Mg₆SeTe₅ (space group C2/m, #12) by GGA-PBEsol -> volume 24.8 Å³/atom
O₄Sn₃ (space group P2₁/c, #14), [001] axis strained uniaxially by -1.5% by r²SCAN+rVV10 -> volume 16.1 Å³/atom